Calculated properties

Within DFT (r2SCAN), FeRuIrGa (space group F-43m) is found to have a stiffness coefficient c11 of 372 GPa, a stiffness coefficient c12 of 187 GPa and a stiffness coefficient c44 of 144 GPa.

Within DFT (r2SCAN), YRh4ZnIn2 (space group P4/mmm) is found to have a volume-normalized absorption cross section of a small nanosphere in water (400–700 nm) of 14 μm²/μm³ and a volume-normalized absorption cross section of a small nanosphere in water (700–1350 nm) of 4.6 μm²/μm³.

CsTi2Br9 (space group P2/c) was studied in r²SCAN+rVV10, where its main component Vzz of the EFG tensor at Cs equals 1.38 ×10²¹ V/m², its Cs quadrupolar asymmetry parameter ηQ equals 0.44, its magnitude of the Cs quadrupole coupling constant equals 0.115 MHz, its Cs NQR frequency ν_NQR (highest line) equals 0.024 MHz, its main component Vzz of the EFG tensor at Ti equals 1.07 ×10²¹ V/m² and its Ti quadrupolar asymmetry parameter ηQ equals 0.50.

Sr2NiZn7 (space group P-4m2) was studied in DFT (r2SCAN), where its unscreened free-carrier plasma energy ħω_p equals 5.24 eV, its minimum Drude plasma frequency over polarization directions equals 3.83 eV, its ħω of the lowest plasmon equals 10.92 eV, its negative of the ratio of the real to the imaginary part of the permittivity at 633 nm equals 0.93, its αs (opaque sample) equals 28 % and its luminous transmittance T_lum for a 10 nm thin film equals 31 %.